With DFT (r2SCAN), we obtain for BaO₆Br₂ (space group C2/c) (remark: doubtful: two programs disagree under PBEsol) an average electron effective mass of 1.50 m₀.
With r2SCAN+D3(BJ), we obtain for SiCl₃ (space group R-3) (ε_biax = -1.6% in the (0001) plane) an average electron effective mass of 1.38 m₀.
Calculations on Ba2CuInO3S (space group P4/nmm) (+1.5% shear strain between [110] and [001]) with DFT (PBEsol) yield a 50th-percentile optical transition energy of 5.873 eV and a σ_shear of 0.663 GPa.
Calculations on GaAsO4 (space group P21/c) with rSCAN yield a formation enthalpy of -1.69 eV atom⁻¹. Measurements on GaAsO4 (P3121) find a formation enthalpy of -240.6 kcal/mol, or -1.739 eV/atom (298 K).
With MGGAC, we obtain for La4GeSi3 (space group Pmm2) a DOS within ~0.2 eV of EF of 0.814 states/eV per atom.
With DFT (LDA), we obtain for Na₂Ga₂SeTe₃ (space group Fmm2) (ε_biax = +2.4% in the (010) plane) a calculated Eg^dir of 0.474 eV.
With rVV10, we obtain for P₄SO₆ (space group P2₁/c) (at a pressure of 2 GPa) a calculated Eg^dir of 3.028 eV.
Calculations on InAl₃As₂P₂ (space group P3m1) (ε_[11-20] = -1%, uniaxial) with hybrid DFT (HSE06) yield a calculated band-gap energy of 2.16 eV.
Calculations on Mg₃Al₂P₄ (space group C2/c) with DFT (PBEsol) yield a 50th-percentile optical transition energy of 4.186 eV.
With DFT (r2SCAN), we obtain for Cu₂HgSnSSe₃ (space group Cm) (ε_[001] = -1.5%, uniaxial) a unit-cell parameter a of 8.211 angstrom, a lattice parameter b of 8.257 angstrom, a lattice constant c of 6.875 angstrom, a mass density of 6.261 g/cm^3, an average nearest-neighbor distance of 2.395 angstrom and a smallest first-neighbour distance of tin of 2.462 angstrom.
Calculations on AgTeS₂ (space group Pmn2₁) (at a pressure of 1 GPa) with hybrid DFT (HSE06) yield a DOS within ~0.2 eV of EF of 0.114 states/eV per atom.
Calculations on Ru₃PdGa₄ (space group R-3m) with SevenNet-l3i5 (machine-learned potential) yield a Hill-averaged shear modulus GH of 28.28 GPa, an E_Hill of 80.54 GPa, an elastic stiffness c11 of 212.9 GPa, an elastic stiffness c12 of 164.6 GPa, an elastic stiffness c13 of 152.2 GPa and an elastic stiffness c33 of 227.8 GPa.